First-principles data

[r2SCAN + spin-orbit coupling + Boltzmann transport] alpha-yttrium dicarbide (remark: the same calculation in r2SCAN missed its lab check): ρa(295 K), phonon-limited = 18.1 μΩ·cm, phonon-limited electrical resistivity along c at 295 K = 9.77 μΩ·cm, direction-averaged phonon-limited resistivity at 295 K = 14.1 μΩ·cm